| Crystal | Functional | Remark | Highest occupied level relative to the bulk valence band maximum [eV] | Lowest unoccupied state relative to the bulk CB minimum [eV] |
|---|---|---|---|---|
| the Σ3 (771)/(113)[1-10] asymmetric tilt grain boundary in diamond-cubic Si | PBEsol | from thin grains and few k-points, so it can be tenths of an eV off; the two grains' band edges are offset, which narrows the gap | -0.04 | -0.03 |
| Σ33 (441)[1-10] symmetric tilt grain boundary in rock-salt MgO | r2SCAN | from thin grains and few k-points, so it can be tenths of an eV off | 1.05 | -1.20 |